Computed values

Compound & Space group & Method & Remark & Energy of mixing from MoO2 and WO2 in the Fm-3m structure [meV/atom] \\
\hline
ordered Mo0.75W0.25O2 & Pm-3m, No. 221 & LDA & doubtful: it includes the strain energy of another functional's geometry & -10.39 \\
ordered Mo0.25W0.75O2 & Pm-3m, No. 221 & LDA & doubtful: it includes the strain energy of another functional's geometry & 2.452 \\